Computed values

Compound; Space group; Functional; Remark; Magnetic moment per atom [μB per atom]
Tm6AuSiN2; Fm-3m; r2SCAN; 4f moments left out; 0.00
ThPb; Fm-3m; PBE; -; 0.00
Li4ScRhSn2; R3m; r2SCAN; -; 0.00
YCo3NiCu; P-6m2; r2SCAN; -; 0.79
CuGaI4; I-42m; r2SCAN+rVV10; -; 0.00
MoGaB; Cmcm; r2SCAN; -; 0.00
CaNiGeH; P4/nmm; PBE; -; 0.00
RbBaAuO2; Cmcm; r2SCAN; -; 0.00
LiNi2RhO6; Cm; r2SCAN; -; 0.00
Lu3O3(BO3); Cmc21; PBE; -; 0.00
Lu6Co6Ni16Al; Fm-3m; r2SCAN; -; 0.46
Ti3Fe2Co2Si; P-4m2; r2SCAN; the magnetic order is undecided; 0.25
Y3Mg3Al2Si; P-6; r2SCAN; -; 0.00
LaCI; C2/m; r2SCAN+rVV10; -; 0.00
LiZnAl3P4; Fmm2; r2SCANh; -; 0.00
Tl2NiCoCl6; Pmc21; r2SCAN+U+rVV10; -; 0.00
InI; Cmcm; PBE; -; 0.00
CrVO4; Cc; HSE06+D3; -; 0.50
HfHg3; Pm-3m; r2SCAN; -; 0.00
LiAgF3; Pnma; r2SCAN; -; 0.00
IrBi2; Pnnm; PBEsol; -; 0.00
Ba2FePtO6; R-3m; r2SCAN; -; 0.00
Na2LiAsS4; I-42m; HSE06; -; 0.00
CsTlO2; R-3m; r2SCAN; -; 0.00
Pt4B3; Cm; PBE; -; 0.00
CsCoO2; I-42d; r2SCAN+rVV10; -; 0.00
Sc2O2(SO4); P-4; PBE0; -; 0.00
LiBa2AlO4; Cmc21; PBE; -; 0.00
ScPdP; Pnma; r2SCAN; -; 0.00
TcRh4Ga5; C2/m; r2SCAN; -; 0.00
K2Zn3Te4; C222; HSEsol; -; 0.00
EuAuCl; Pnma; PBE; -; 2.33